DFT results

[HSE03+SOC] Y2CF2 (11-20) surface (#164), 10.9 Å thin film: IP = 3.3 eV
[HSE06] SrIrGaO6 (P312), (11-20) surface, 10.3 Å film (remark: doubtful: this k-mesh is coarse for a metal): IP = 6.8 eV
[HISS+SOC] ZrSnO4 (I-4m2), (100) surface, 5.9 Å film: IP = 8.0 eV
[r2SCAN] CoLaC2 (010) surface (#9), 10.8 Å thin film: IP = 2.9 eV
[PBEsol] ordered In0.6Ga0.4P (100) surface (#5), 18.0 Å thin film: IP = 4.7 eV
[rVV10] ZnSr2O2I2 (#139), nanosheet, 3-layer stack: IP = 5.4 eV
[r2SCAN] Ga6P2As3Sb (010) surface (#8), 17.9 Å thin film: IP = 5.0 eV
[HSE12] MnK2GeF6 (10-10) surface (#148), 7.0 Å thin film: IP = 6.2 eV
[r2SCAN] CsSnF3 (Pnma), (010) surface, 9.0 Å film: IP = 5.5 eV
[r2SCAN] B4CO4 (110) surface (#82), 8.1 Å thin film: IP = 7.2 eV
[r²SCAN+D3(BJ)] W2S3Te (P2/m), sheet, 1 layer (remark: doubtful): IP = 5.0 eV
[PBEsol] BiCuCa (010) surface (#62), 11.5 Å thin film: IP = 3.5 eV
[PBEsol] Pb2Cd2S3Te (Cm), (010) surface, 4.1 Å film: IP = 5.3 eV
[HLE16] BiCuS2 (11-20) surface (#166), 6.3 Å thin film: IP = 6.1 eV
[HSE06] YLiPo2 (11-20) surface (#166), 13.1 Å thin film: IP = 5.0 eV
[PBEsol] NiTeO4 (110) surface (#74), 8.5 Å thin film (remark: not the ground state; doubtful: the cell isn't fully relaxed): IP = 5.7 eV
[optB86b-vdW] RbHS (R3m), (11-20) surface, 12.9 Å film: IP = 4.7 eV
[LDA] ordered Cs0.4Li0.6I (010) surface (#12), 7.0 Å thin film: IP = 5.1 eV
[PBEsol] CdRb2F2Cl2 (100) surface (#139), 4.6 Å thin film: IP = 6.4 eV
[MS-PBEl] Ag2GeO3 (100) surface (#36), 4.8 Å thin film: IP = 5.5 eV
[r²SCAN+rVV10] PbSr3Te4 (110) surface (#123), 6.6 Å thin film: IP = 4.8 eV
[r2SCAN] Ti2VO6 (Pnnm), (100) surface, 7.0 Å film: IP = 5.7 eV
[r²SCAN+D4] NaAuO2 (Cmcm), (100) surface, 3.6 Å film: IP = 5.0 eV
[rVV10] MgCaP2Se6 (#146), nanosheet, 2-layer stack: IP = 6.3 eV
[PBEsol+D3(BJ)] BaH2TeO2F4 (Pmn21), (100) surface, 16.4 Å film: IP = 6.9 eV
[PBEsol+D3(BJ)] Al5P3As2 (Cm), (010) surface, 7.8 Å film: IP = 5.6 eV
[vdW-DF2] YO2 (C2/m), (010) surface, 7.4 Å film: IP = 4.6 eV
[HISS+SOC] AuBa2P (11-20) surface (#160), 4.6 Å thin film: IP = 3.4 eV
[TASK] Al2GaAsSb2 (100) surface (#119), 10.6 Å thin film: IP = 5.0 eV
[HISS] ordered Sr0.5Ca0.5AgAs (11-20) surface (#164), 6.7 Å thin film: IP = 4.4 eV
[HSE06] Pd2ZrBaSb2 (11-20) surface (#164), 4.6 Å thin film: IP = 4.3 eV
[HSE06] GeO, substitutional S on the O site (S_O) in a sheet, substituted fraction x = 1/16 (remark: doubtful): IP = 6.1 eV